Calculated properties

crystal  space group  system  method  result
Fe4Co3Rh  R-3m  -  DFT-r2SCAN  net moment 2.4 μB/atom
Ba2CoTaO6  I4/mmm  -  DFT-r2SCAN  largest atomic moment 2.91 μB; magnetisation 0.00 T; lead of parallel spins over the best other order 0.0 meV per magnetic atom
monoclinic perovskite bismuth manganese trioxide  C2/c  double counting: following, kelvin: 600  PBEsol+DMFT at 600 K  magnetic ions' share of the states at the poorer edge of that gap 65 %
La2ScNbO7  Imma  -  DFT-r2SCAN  energy of formation -3.6 eV/atom
NiIBr  Pnma  -  constrained RPA (on PBEsol's bands without spin)  repulsion U in the frontier d bands by constrained RPA 1.4 eV; Hund's coupling J in the frontier d bands by constrained RPA 0.26 eV; ratio U/W of the frontier d bands by constrained RPA 1.23; ratio of the cost of moving an electron between two ions to its orbitals' spread by hopping 1.34
PuRu2Si2  I4/mmm  -  DFT-PBE  energy of formation -0.7 eV/atom
Cu(NO3)2 (copper dinitrate)  P2_1/c  -  DFT-r2SCAN  net moment 0.0 μB/atom
SrOs2O6  R32  -  DFT-r2SCAN  theoretical least direct gap 0.94 eV